We ran optB88-vdW on Y-site Ag in scheelite-type YVO$_{4}$ (1 in 4) and found that its total spin moment per cell is 2 μB and its largest local spin magnetic moment μ$_{spin}$ is 0.586 μB. When neutral antisite Se on the Pt sublattice in TaPtSe$_{2}$Te$_{2}$ [#164] (24-atom cell, from the pure elements) is calculated with optB88-vdW (remark: doubtful: it includes the strain energy of another functional's geometry), the E$_{form}$ is 1.59 eV. We ran HSEsol on the (100) face of Sc$_{2}$GeTe$_{4}$ [#119] (5.8 Å film) and found that its calculated electronic band gap is 1.41 eV. When FeTa$_{2}$S$_{6}$ [#8] is calculated with r2SCAN+D3(BJ), the modulus of rigidity (Hill average) is 30.03 GPa, the E$_{VRH}$ is 75.68 GPa and the ν$_{H}$ is 0.260. When ScHfTaO$_{6}$ [#102] is calculated with HSE06 hybrid DFT, the ΔE$_{f}$ is -3.42 eV atom⁻¹. We ran r2SCAN meta-GGA on Ti$_{2}$TaSiGe$_{5}$ [#5] and found that its ΔE$_{f}$ is -0.36 eV atom⁻¹. We ran r2SCAN meta-GGA on Mo substituting for V in B-V2O5 [C2/c] (1 in 12) and found that its a is 11.93 Å, its b-axis length is 4.674 Å, its lattice constant c is 5.340 Å, its average distance from the impurity site to the 3 nearest atoms is 1.780 Å and its ΔV/V (per-atom volumes) is 1.169 %. We ran DFT (PBEsol) on Pb$_{2}$Si$_{4}$CGe$_{5}$ [#146] and found that its ΔE$_{f}$ is 0.29 eV atom⁻¹. When the (11$\bar{2}$0) face of PbSnPo$_{2}$ [#166] (9.2 Å film) is calculated with r2SCAN+SOC (remark: doubtful: it includes the strain energy of another functional's geometry), the specific surface energy is 0.19 J/m2. When a neutral Li vacancy (next to 5 Li, 4 N and 1 V) in α-Li$_{7}$VN$_{4}$ (48-atom cell, from the pure elements) is calculated with HSE06 hybrid DFT (remark: doubtful: it includes the strain energy of another functional's geometry), the E$_{form}$ is 3.06 eV. We ran DFT (PBEsol) on Si-site Ge in Ni$_{7}$Si [#225] (1 in 4) and found that its a is 6.940 Å, its average distance from the impurity site to the 12 nearest atoms is 2.483 Å and its ΔV/V (per-atom volumes) is 0.725 %. When the (010) surface of MgInBr3 [Pnma] (5.9 Å film) is calculated with r2SCAN meta-GGA, the calculated electronic band gap is 3.73 eV.